Computed values

Crystal	Case	Functional	Result
Si(CH3)(OCH(CH2N(CH3)2)(CH3)) adsorbed on Ni(111)	-	rev-vdW-DF2	minimum adsorbate–surface Si–Ni distance 2.22 Å; minimum adsorbate–surface N–Ni distance 2.17 Å; C–Si bond length in the adsorbate 1.89 Å; Si–O bond length in the adsorbate 1.68 Å; O–C bond length in the adsorbate 1.42 Å; max. C-C bond length (adsorbate) 1.53 Å
SiH2Cl2 adsorbed on Ni/Si-terminated NiSi(111) precovered with 1.9 acac per nm²	1.54 nm² cell, acac: acetylacetonate	rev-vdW-DF2	minimum adsorbate–surface Si–Ni distance 2.35 Å; minimum Si(ads)-Si(surf) bond distance 2.65 Å; minimum adsorbate–surface H–Ni distance 1.53 Å; Cl–Si bond length in the adsorbate 2.12 Å; longest intra-adsorbate Si-H bond length 1.79 Å